crystal & symmetry & theory & mean distance from Ga to its 3 nearest neighbours [Å] \\
\hline
GaSbSe$_{3}$ & Cc, monoclinic & GGA-PBE & 2.437 \\